Calculations on a (112̄0)-oriented surface of rhombohedral Ce₂FeRu₃ [R3̄m] with r²SCAN+rVV10 yield a surface energy σ of 1.71 J/m^2.